* In2Sn [C2/m], (010) surface, 6.7 Å film: PET-MAD-S 1.6 (machine-learned potential) surface energy σ 0.33 J/m^2
* ordered Zr0.5Ti0.5Si (100) surface [Pmn21, orthorhombic], 3.7 Å slab: LDA (remark: doubtful: it includes the strain energy of another functional's geometry) surface energy σ 2.24 J/m^2
* Hf2Ti4C3N3 [Cm, monoclinic]: r2SCAN+rVV10 density of states N(E) averaged over approximately EF ± 0.4 eV 0.286 states/eV per atom
* ZrOS [P213], (001) surface, 5.7 Å film: HSE06@PBE theoretical band gap 3.50 eV
* MoSSe [Imm2], sheet, 2 layers: PBE+D3(BJ) mean nearest-neighbour distance 2.441 Å, geometric thickness (center to center of the outermost atoms) 9.675 Å, mean interlayer spacing ⟨d⟩ 6.254 Å
* Sb2S3 [C2/m, monoclinic], two-dimensional crystal, 1L: LDA energy of cleavage 0.18 J/m^2
* ordered WSe1.5S0.5, two-dimensional crystal: HSEsol (remark: doubtful) CBM depth below vacuum 3.26 eV
* CdMnTe2 [P-3m1, trigonal]: GGA-PBE (remark: not the ground state) length of lattice vector a 4.241 Å, c 6.890 Å, calculated density 6.538 g/cm³, mean nearest-neighbour distance 2.958 Å, min. internuclear distance 2.920 Å